{"formula": "CuSeS", "sg": "P2₁3", "xc": "r2SCAN+rVV10", "density [g/cm³]": 5.56, "energy relative to competing phases [meV/atom]": 33, "cohesive energy (E_coh) [eV per atom]": 3.46, "DOS at E_F [per eV per atom]": 0.53}